Compound & Symmetry & System & Functional & Remark & Net magnetic moment [μB/atom] \\
\hline
intermetallic SrMnIn$_2$ & I4/mmm & - & LDA & not the ground state & 0.86 \\
intermetallic Fe$_7$Co$_4$Pt$_3$ & P4/mmm & - & WC & - & 2.00 \\
Cr5Se8 & P-3m1 & at 2 GPa & r2SCAN+rVV10 & - & 1.08 \\
intermetallic MnFePtPd$_5$ & Pmmm & - & LAK & - & 1.18 \\